Computed values

SrMg3Zn2 (P6/mmm)
functional: r2SCAN meta-GGA
resistivity at 300 K of a square wire 8 nm wide in r2SCAN, with any correction for spin-orbit coupling: 22.7 μΩ cm
Drude lifetime of the electrons at 300 K in r2SCAN, with any correction for spin-orbit coupling: 11.5 fs
phonon-limited resistivity at 77 K by Ziman's formula: 3.53 μΩ cm
plasma energy in r2SCAN, with any correction for spin-orbit coupling: 4.64 eV
rise of the phonon-limited resistivity with temperature at 300 K in r2SCAN, with any correction for spin-orbit coupling: 0.355 % per K
ratio of the highest to the lowest resistivity by direction in r2SCAN, with any correction for spin-orbit coupling: 1.61

Zr4BeB7 (P-6m2), spin-orbit: if heavy
functional: r2SCAN meta-GGA
resistivity at 300 K of a square wire 8 nm wide in r2SCAN, with any correction for spin-orbit coupling: 24.1 μΩ cm

LiY2MgZrN4 (R3m), spin-orbit: if heavy
functional: r2SCAN meta-GGA
resistivity at 300 K of a square wire 8 nm wide in r2SCAN, with any correction for spin-orbit coupling: 49.3 μΩ cm

CoNiBe2 (P4/mmm)
functional: r2SCAN meta-GGA
resistivity at 300 K of a square wire 8 nm wide in r2SCAN, with any correction for spin-orbit coupling: 16.5 μΩ cm
Drude lifetime of the electrons at 300 K in r2SCAN, with any correction for spin-orbit coupling: 24.6 fs
phonon-limited resistivity at 77 K by Ziman's formula in r2SCAN, with any correction for spin-orbit coupling: 0.53 μΩ cm
plasma energy in r2SCAN, with any correction for spin-orbit coupling: 5.53 eV
rise of the phonon-limited resistivity with temperature at 300 K in r2SCAN, with any correction for spin-orbit coupling: 0.427 % per K
ratio of the highest to the lowest resistivity by direction in r2SCAN, with any correction for spin-orbit coupling: 1.20

Y3C12P2 (R-3m), spin-orbit: if heavy
functional: r2SCAN meta-GGA
resistivity at 300 K of a square wire 8 nm wide in r2SCAN, with any correction for spin-orbit coupling: 28.9 μΩ cm

Mg3GaN (Pm-3m)
functional: r2SCAN meta-GGA
resistivity at 300 K of a square wire 8 nm wide in r2SCAN, with any correction for spin-orbit coupling: 29.2 μΩ cm
Drude lifetime of the electrons at 300 K in r2SCAN, with any correction for spin-orbit coupling: 14.6 fs
phonon-limited resistivity at 77 K by Ziman's formula in r2SCAN, with any correction for spin-orbit coupling: 1.64 μΩ cm
plasma energy in r2SCAN, with any correction for spin-orbit coupling: 5.01 eV
rise of the phonon-limited resistivity with temperature at 300 K: 0.396 % per K
ratio of the highest to the lowest resistivity by direction in r2SCAN, with any correction for spin-orbit coupling: 1.00

Sc3SiB5 (R32), spin-orbit: if heavy
functional: r2SCAN meta-GGA
resistivity at 300 K of a square wire 8 nm wide in r2SCAN, with any correction for spin-orbit coupling: 19.9 μΩ cm

Na2LiMg2In3 (P-4m2), spin-orbit: if heavy
functional: r2SCAN meta-GGA
resistivity at 300 K of a square wire 8 nm wide in r2SCAN, with any correction for spin-orbit coupling: 75.5 μΩ cm

Sc3Si2Se (Pmmn), spin-orbit: if heavy
functional: r2SCAN meta-GGA
resistivity at 300 K of a square wire 8 nm wide in r2SCAN, with any correction for spin-orbit coupling: 23.7 μΩ cm

ScZrTiB6 (P-6m2), spin-orbit: if heavy
functional: r2SCAN meta-GGA
resistivity at 300 K of a square wire 8 nm wide in r2SCAN, with any correction for spin-orbit coupling: 20.6 μΩ cm

Mg2Ti3AlB12 (P6/mmm), spin-orbit: if heavy
functional: r2SCAN meta-GGA
resistivity at 300 K of a square wire 8 nm wide in r2SCAN, with any correction for spin-orbit coupling: 17.5 μΩ cm

Li6Al2Si (P-3m1), spin-orbit: if heavy
functional: r2SCAN meta-GGA
resistivity at 300 K of a square wire 8 nm wide in r2SCAN, with any correction for spin-orbit coupling: 32.8 μΩ cm

Zr2InC MAX phase (P6_3/mmc), spin-orbit: if heavy
functional: r2SCAN meta-GGA
resistivity at 300 K of a square wire 8 nm wide in r2SCAN, with any correction for spin-orbit coupling: 21.4 μΩ cm

Mo3NiB3 (Cmcm), spin-orbit: if heavy
functional: r2SCAN meta-GGA
resistivity at 300 K of a square wire 8 nm wide in r2SCAN, with any correction for spin-orbit coupling: 33.9 μΩ cm

scandium monoxide (Pmmn)
functional: r2SCAN meta-GGA
resistivity at 300 K of a square wire 8 nm wide in r2SCAN, with any correction for spin-orbit coupling: 48.7 μΩ cm
Drude lifetime of the electrons at 300 K in r2SCAN, with any correction for spin-orbit coupling: 22.5 fs
phonon-limited resistivity at 77 K by Ziman's formula: 2.90 μΩ cm
plasma energy in r2SCAN, with any correction for spin-orbit coupling: 2.30 eV
rise of the phonon-limited resistivity with temperature at 300 K in r2SCAN, with any correction for spin-orbit coupling: 0.442 % per K
ratio of the highest to the lowest resistivity by direction in r2SCAN, with any correction for spin-orbit coupling: 3.83

YCu3Be2 (P6/mmm), spin-orbit: if heavy
functional: r2SCAN meta-GGA
resistivity at 300 K of a square wire 8 nm wide in r2SCAN, with any correction for spin-orbit coupling: 20.4 μΩ cm

Sc2GeSe2 (P4/nmm), spin-orbit: if heavy
functional: r2SCAN meta-GGA
resistivity at 300 K of a square wire 8 nm wide in r2SCAN, with any correction for spin-orbit coupling: 39.4 μΩ cm

dibarium nitride (R-3m), spin-orbit: if heavy
functional: r2SCAN meta-GGA
resistivity at 300 K of a square wire 8 nm wide in r2SCAN, with any correction for spin-orbit coupling: 69.5 μΩ cm

Ni2Cu8Al (I4/mmm), spin-orbit: if heavy
functional: r2SCAN meta-GGA
resistivity at 300 K of a square wire 8 nm wide in r2SCAN, with any correction for spin-orbit coupling: 12.0 μΩ cm

Ti5Si3 (I4/mcm), spin-orbit: if heavy
functional: r2SCAN meta-GGA
resistivity at 300 K of a square wire 8 nm wide in r2SCAN, with any correction for spin-orbit coupling: 45.3 μΩ cm

Nb4MoBe2Si (I4/mcm), spin-orbit: if heavy
functional: r2SCAN meta-GGA
resistivity at 300 K of a square wire 8 nm wide in r2SCAN, with any correction for spin-orbit coupling: 87.1 μΩ cm

Li4Zn2GaAl (P-4m2), spin-orbit: if heavy
functional: r2SCAN meta-GGA
resistivity at 300 K of a square wire 8 nm wide in r2SCAN, with any correction for spin-orbit coupling: 19.9 μΩ cm

Ti2CdN (P6_3/mmc), spin-orbit: if heavy
functional: r2SCAN meta-GGA
resistivity at 300 K of a square wire 8 nm wide in r2SCAN, with any correction for spin-orbit coupling: 33.2 μΩ cm

Cr5B3 (I4/mcm)
functional: r2SCAN meta-GGA
resistivity at 300 K of a square wire 8 nm wide in r2SCAN, with any correction for spin-orbit coupling: 29.8 μΩ cm
Drude lifetime of the electrons at 300 K in r2SCAN, with any correction for spin-orbit coupling: 8.8 fs
phonon-limited resistivity at 77 K by Ziman's formula in r2SCAN, with any correction for spin-orbit coupling: 1.56 μΩ cm
plasma energy in r2SCAN, with any correction for spin-orbit coupling: 4.57 eV
rise of the phonon-limited resistivity with temperature at 300 K in r2SCAN, with any correction for spin-orbit coupling: 0.435 % per K
ratio of the highest to the lowest resistivity by direction: 1.25

Sc2MgB6 (P6/mmm), spin-orbit: if heavy
functional: r2SCAN meta-GGA
resistivity at 300 K of a square wire 8 nm wide in r2SCAN, with any correction for spin-orbit coupling: 16.0 μΩ cm

Sc7B8O3 (P-6m2)
functional: r2SCAN meta-GGA
resistivity at 300 K of a square wire 8 nm wide in r2SCAN, with any correction for spin-orbit coupling: 37.8 μΩ cm
Drude lifetime of the electrons at 300 K in r2SCAN, with any correction for spin-orbit coupling: 21.7 fs
phonon-limited resistivity at 77 K by Ziman's formula in r2SCAN, with any correction for spin-orbit coupling: 0.70 μΩ cm
plasma energy in r2SCAN, with any correction for spin-orbit coupling: 3.07 eV
rise of the phonon-limited resistivity with temperature at 300 K: 0.518 % per K
ratio of the highest to the lowest resistivity by direction in r2SCAN, with any correction for spin-orbit coupling: 3.28

YNiAl2 (Cmcm), spin-orbit: if heavy
functional: r2SCAN meta-GGA
resistivity at 300 K of a square wire 8 nm wide in r2SCAN, with any correction for spin-orbit coupling: 21.2 μΩ cm

Sc3Mg10N2 (R-3m), spin-orbit: if heavy
functional: r2SCAN meta-GGA
resistivity at 300 K of a square wire 8 nm wide in r2SCAN, with any correction for spin-orbit coupling: 21.2 μΩ cm
product of density and phonon-limited resistivity at 300 K: 33.2 μΩ cm g/cm³